When Mo<sub>2</sub>Tm<sub>2</sub>C<sub>3</sub> (space group C2/m) is calculated with DFT (r2SCAN), the real permittivity ε′ at 633 nm is 4.4 and the imaginary relative permittivity (2nk) at 633 nm is 14.